DFT results

a single indium adatom at the B-type step edge, with its triangular microfacet, on zinc (0001) was studied in RPBE (remark: the same calculation in r2SCAN+rVV10 missed its lab check on barriers), where its step-edge diffusion barrier (hopping along the step's foot) equals 0.048 eV, its step-down diffusion barrier via the hopping mechanism, relative to the upper-edge site equals 0.155 eV and its exchange barrier for interlayer transport down the step, measured from the upper-edge site equals 0.173 eV.